First-principles data

CH3N(CH2)CH2C(CH2)O on Cu(111) was studied in rev-vdW-DF2, where its shortest bond from adsorbate C to surface Cu equals 2.03 Å, its shortest bond from adsorbate O to surface Cu equals 2.10 Å, its shortest bond from adsorbate N to surface Cu equals 2.10 Å, its longest C-C bond length within the adsorbate equals 1.52 Å, its C-O bond length within the adsorbate equals 1.32 Å and its longest C-N bond length within the adsorbate equals 1.49 Å.